Computed values

gadolinium replacing hafnium paired with a vacancy of oxygen at the 180-degree domain wall on (010) in polar orthorhombic (Pca21) Hf0.5Zr0.5O2, with the tetragonal pattern reversed and the polar layers in register, which is locally Pbca, cations ordered in planes that alternate along c, charge +1, defect at (0, 0, 0) and (0.25, -0.25, 0.25) of the non-polar parent's cell, 3-fold O site, one defect per 53 Å² of wall, wall moving with oxygen crossing the cation plane
functional: LDA on r2SCAN+rVV10 geometries
remark: not checked against measurements
domain-wall propagation barrier in the absence of the defect, at equal wall area: 0.766 eV

low-density a-InGaZnO4 (ρ = 5.53 g/cm³), O atom (bonded to 1 In, 1 Ga and 1 Zn; 2.84 Å from the defect) at an O vacancy holding one H (charge +1; as H on metal; the missing O was bonded to 3 In and 1 Ga; nearest metals Ga at 1.9 Å, In at 2.5 Å, In at 2.5 Å, In at 2.6 Å and Ga at 3.3 Å)
functional: r²SCAN
remark: such values missed their lab check; a learned potential made the glass
¹⁷O quadrupolar coupling constant C_Q: 5.15 MHz
EFG asymmetry parameter η: 0.72

cleavage of the Mo(CO)–PF3 bond in gas-phase Mo(CO)(PF3)
functional: B2GP-PLYP-D3(BJ)//ωB97X-D3(BJ)
remark: not checked against measurements; a ground state's spin is unsure
bond dissociation energy D_0: 1.95 eV

gas-phase dissociative electron attachment e⁻ + GeH3(iBu) → GeH3⁻ + iBu
functional: ωB97M-V//ωB97X-D3(BJ)
remark: not checked against measurements
thermochemical onset at 0 K: 1.56 eV

Na substitutional at the Sn site of freestanding single-layer 1T-SnS2
functional: rev-vdW-DF2
remark: such values missed their lab check
charge-state transition level (−/2−) referenced to the VBM: 2.05 eV
charge-state transition level (−/2−) under the CBM: -0.56 eV
ε(-1/-2) − E_vac: -4.90 eV

diamond-cubic Ge (space group Fd-3m), V_Ge-V_Ge complex, at the measured lattice, charge -1, spin 1/2, about Cs symmetry, nucleus: Ge with 3 Ge at 2.48 to 2.50 Å, with the most spin, mean of 2 alike
functional: PBEsol on HSE06 geometries
remark: this charge is never the stable one; another electronic state than HSE06's; may be spin-contaminated
net spin within the atom's Voronoi cell: 0.103 electrons

AlH2(CH2CHCH2) adsorbed on Al/Co-terminated CoAl(110)
functional: RPBE//rev-vdW-DF2
remark: the same calculation in rev-vdW-DF2 missed its lab check on binding energies; some starts fell apart, so it may be short-lived
ΔG_ads (harmonic approximation, 200 °C, 10 Pa): -1.54 eV
ΔG_ads (harmonic approximation, 300 °C, 10 Pa): -1.28 eV
ΔG_ads (harmonic approximation, 400 °C, 10 Pa): -1.04 eV

aqueous cleavage of the As-O bond of As(OH)2-OAs(OH)2 (a cluster model of the native oxide of a III-V compound of As) by HF2⁻, 3 further explicit waters, etchant at 1 mol/L, direct path with no adduct
functional: ωB97M-V/C-PCM//B3LYP-D4
remark: this method missed its lab check
Gibbs free energy barrier at 25 °C (largest rise from the reactants or any preceding minimum): 49.8 kJ mol⁻¹
decadic logarithm of the Eyring–Polanyi rate per bond in s⁻¹ at 25 °C with etchant at 1 mol dm⁻³: 4.1

the gas-phase dissociative ionization e⁻ + BHBr2 → BBr2 + H⁺ + 2 e⁻
functional: B2GP-PLYP-D3(BJ)//ωB97X-D3(BJ)
remark: not checked against measurements
thermochemical onset at 0 K: 17.90 eV

a free-standing (100) film of 6 cation layers cut from monoclinic (P21/c) Hf0.5Zr0.5O2, Hf and Zr in alternate planes, with 1 HCl taken up on each face per 27 Å² cell
functional: HSE06 on r2SCAN+rVV10 geometries
remark: this method missed its lab check; sensitive to the arrangement of H; the k-mesh can miss a band edge
ionisation energy from the bulk band edge (face with the higher vacuum level): 9.51 eV
ionization energy from the bulk VBM at the surface with the lower vacuum level: 9.46 eV

the reaction MoOBr* → MoO* + Br* on Si-terminated hexagonal MoSi2(10-11)
functional: optB88-vdW//rev-vdW-DF2
remark: this method puts whole depositions too far uphill; the surface itself rearranges
ΔE of reaction with adsorbates at infinite separation: 0.31 eV

dissociation of SiCl2CH3* into SiClCH3* and Cl* on the Si-terminated TiSi(210) surface (lattice parameters b < c < a)
functional: optB88-vdW//rev-vdW-DF2
remark: not checked against measurements
ΔE of reaction with adsorbates at infinite separation: -0.01 eV

TaN (space group P-6m2), Co_i diffusion
functional: RPBE on r2SCAN geometries
remark: not checked against measurements
migration energy for three-dimensional diffusion: 4.05 eV
highest saddle-point energy along the Co diffusion path relative to bulk Co: 10.38 eV

the gas-phase dissociative electron attachment e⁻ + SnH3F → SnH3⁻ + F
functional: B2GP-PLYP-D3(BJ)//ωB97X-D3(BJ)
remark: not checked against measurements
thermochemical onset at 0 K: 3.18 eV

gaseous AlHI2, name: hydridodiiodoaluminium
functional: binary-encounter-Bethe (BEB) theory on Hartree-Fock orbitals with an ωB97M-V threshold
remark: not checked against measurements
total electron-impact ionization cross section at the peak: 13.7 Å²
electron energy at the peak of the ionisation cross section: 54 eV

B2 AlRh, r2SCAN structure
functional: r2SCAN + spin-orbit coupling + Boltzmann transport with a constant relaxation time
remark: the same calculation in r2SCAN missed its lab check on Hall coefficients for a constant mean free path; the mean Hall coefficient's sign depends on the scattering that is assumed
ordinary low-field Hall coefficient RH at 295 K (negative for electrons): 1.18 ×10⁻¹⁰ m³/C